Formula; Symmetry; Functional; Remark; Magnetic moment [μ_B/atom]
Al₃SeS₃; No. 217; r²SCAN; -; 0.00
intermetallic PrAgAl₂; No. 166; r²SCAN; 4f moments left out; 0.00
magnesium aluminum selenide (Mg₃Al₂Se₆); No. 166; r2SCAN+rVV10; -; 0.00
yttrium gold telluride (YAuTe₂); No. 156; r2SCAN+rVV10; -; 0.00
scandium hafnium antimonide (ScHfSb); No. 129; r²SCAN; -; 0.00
scandium molybdenum oxide (ScMoO₄); No. 60; r2SCANh; -; 0.00
Pr3Cu2Al3; Cmcm; r²SCAN; 4f moments left out; 0.00
millerite (nickel monosulfide); -; r²SCAN; -; 0.00
manganese palladium telluride (MnPdTe₄); No. 12; r²SCAN; the magnetic order is undecided; 0.00
Sr₂Pt₄As₂P; No. 119; r²SCAN; the magnetic order is undecided; 0.00
paraelectric LN; -; r2SCAN+rVV10; -; 0.00
Mg₆Se₅S; No. 12; r2SCAN+rVV10; -; 0.00